Computed values

The recoil ejection of H from the surface of (2×1)-reconstructed Si₀.₅Ge₀.₅(100) surface with one H bonded to each dimer atom and 0.8 HF per nm² added afterward (kick along the outward normal to the H atom, which has 1 H-Ge bond to the surface and is outermost, 1.22 nm² cell at 0 K) was studied in r²SCAN molecular dynamics (remark: not checked against measurements), where its estimated residual outward kinetic energy of H after escape, for a recoil energy of 3.333 eV equals 0.09 eV and its estimated residual outward kinetic energy of H after escape, for a recoil energy of 4.746 eV equals 1.53 eV.